When cubic BN (F-43m) with C at 3.12% of the N positions and a dopant density of 2.7 × 10²¹ /cm³ (periodic doping, neutral charge state, lattice vectors held at pristine r2SCAN values, -43m symmetry at the dopant, SOC off) is calculated with HSE06 on r2SCAN geometries (remark: not checked against measurements; another form is close in energy, and other methods may prefer it), the number of free holes per dopant is 1. We ran TASK on r2SCAN geometries on 1.4×10²¹ cm⁻³ Zn-doped GaAlAs2 (P-4m2 host, Ga-site dopant fraction 12.5%) (ordered alloy phase, periodic dopants in the neutral charge state, undoped r2SCAN lattice vectors, spin-orbit effects omitted) (remark: not checked against measurements) and found that its number of free holes per dopant is 1. We ran LAK on r2SCAN+rVV10 geometries on antimony-doped 2H-MoS2 (P63/mmc) at a doping level of 7.7×10²⁰ atoms/cm³ (2.08% S-site substitution) (non-SOC calculation, bulk layered phase, ordered array of charge-neutral dopants, undoped lattice constants from r2SCAN+rVV10) (remark: not checked against measurements; one dopant per cell can't show mixed charge states) and found that its number of free holes per dopant is 1. When InP (F-43m) with Ca on 6.25% of the In sites (1.2×10²¹ cm⁻³) (periodic array of neutral dopants, at the undoped r2SCAN+rVV10 lattice, no spin-orbit coupling) is calculated with LAK on r2SCAN geometries (remark: not checked against measurements), the number of free holes per dopant is 1. We ran TASK on r2SCAN geometries on ZnTe (F-43m) with a substitutional arsenic concentration of 1.1×10²¹ cm⁻³ (6.25% of the tellurium sublattice) (periodically repeated neutral impurity, at the pure host's r2SCAN+rVV10 lattice constants, SOC not included) (remark: not checked against measurements) and found that its number of free holes per dopant is 1.